Calculated properties

[DFT (LDA)] GePb3 [P2/m, monoclinic]: lowest optical phonon frequency at Γ (imaginary shown as negative) = 21.91 cm-1
[PET-OMat-S (machine-learned potential)] NiPdSi [P6_3/mmc, hexagonal]: lowest optical phonon frequency at Γ (imaginary shown as negative) = -103.4 cm-1
[PET-OMat-S (machine-learned potential)] Heusler Co2MnGa [Fm-3m]: lowest optical phonon frequency at Γ (imaginary shown as negative) = 224.8 cm-1
[PET-OMat-S (machine-learned potential)] Ti3MoSi4 [Pmmm], -1.5% biaxial strain in the (010) plane: lowest optical phonon frequency at Γ (imaginary shown as negative) = -54.59 cm-1